Calculated properties

compound	system	method	remark	number of mobile holes per impurity atom
GaP (F-43m) with 6.25% of the Ga atoms replaced by Cd (1.5×10²¹ cm⁻³)	neutral dopants arranged periodically, fixed undoped r2SCAN cell, without spin-orbit interaction	DFT-r2SCAN	not checked against measurements	1
GaSb (F-43m) at a substitutional Cd doping level of 5.5×10²⁰ cm⁻³ (Ga-site dopant fraction x = 3.12%)	neutral dopant repeated periodically, cell clamped at the dopant-free r2SCAN+rVV10 lattice, SO coupling ignored	TASK on r2SCAN geometries	not checked against measurements	1